Q: What does HSE06 give for a Ti-on-Hf substitution in tetragonal Al4ZnNi2Hf (I4/mmm) (substitution level 1/4)?
A: The mean density of states in a window of roughly ±0.4 eV centred on E_F is 0.302 states/eV per atom.

Q: What does PBEsol give for a neutral Mn-on-As antisite in RbMnAs (P4/nmm) (24-atom cell) (remark: doubtful: this method may have relaxed the cell to another structure than the given one)?
A: The mean density of states in a window of roughly ±0.4 eV centred on E_F is 0.681 states/eV per atom, the spin polarization around the Fermi energy is 7.20 %, the total spin magnetic moment of the cell is 1.97 Bohr magnetons and the maximum site-projected spin moment is 3.227 Bohr magnetons.